Calculated properties

Magnesium replacing aluminum (Mg_Al) (site 1 of 2) in ordered In0.25Ga0.25Al0.5N (Cm, no. 8) (25% Mg) was studied in HSE, where its theoretical maximum bandgap in the neighbourhood of the Fermi energy equals 2.085 eV, its theoretical gap between the highest occupied and lowest unoccupied levels equals 0.000 eV, its total spin moment ms of the cell equals 0.999 μ_B and its largest atomic spin magnetic moment equals 0.325 μ_B.
RuIr3Se8 (R-3, no. 148) was studied in MACE-MPA-0 (machine-learned potential), where its transverse sound velocity vt of the polycrystalline aggregate equals 3.116 km s⁻¹ and its θD from elastic constants equals 389.7 K.
Within RPBE, ordered Sn0.5Si0.5Ge2N4 (Pm, no. 6) is found to have an electron band mass of 0.27 m_e.
The (100) surface plane of Al2InAs3 (I-4m2, no. 119) (8.2 Å film) was studied in revPBE (remark: doubtful: it includes the strain energy of another functional's geometry), where its surface energy γ equals 0.54 J/m².
Within PBE+D3(BJ), a sheet of β-divanadium pentoxide (2 layers) is found to have an average nearest-neighbor distance ⟨dNN⟩ of 1.705 Å, a thickness d from the bottommost to the topmost atom of 14.40 Å and an average layer spacing d_avg of 7.312 Å.
Within SevenNet-l3i5 (machine-learned potential), titanium replacing vanadium (Ti_V) in VLuS4 (I41/amd, no. 141) (1 in 6) is found to have an energy of substitution of -1.04 eV.
Within HSE06@PBE, the (100) surface plane of beta-GaAlO3 (15.7 Å film) is found to have a VBM depth below vacuum of 8.12 eV.
Within r²SCAN, GaBSb2 (R3m) is found to have a formation energy per atom of 0.22 eV/atom.
Within MACE-MPA-0 (machine-learned potential), the (10-10) surface plane of zincite (zinc monoxide) (8.5 Å film) is found to have a surface energy γ of 0.88 J/m².
The (10-10) surface plane of RuRe (P-3m1, no. 164) (7.1 Å film) was studied in GGA-PBEsol, where its density of states within about 0.2 eV of the Fermi energy equals 0.952 states/eV per atom.
Within GGA-PBEsol, a neutral vacant tungsten site (Va_W) in WTiAs2 (Imm2, no. 44) (under +1% of biaxial strain in the (010) plane ({100} on the underlying tetragonal axes), 36-atom cell) is found to have a mean outward displacement of first-shell atoms from the defect site of -0.035 Å and a largest displacement magnitude among host-lattice atoms of 0.101 Å.
Within HSE03, a neutral Ta vacancy in Ba2BiTaO6 (R-3) (40-atom cell) (remark: doubtful) is found to have a total spin moment ms of the cell of 1 μ_B.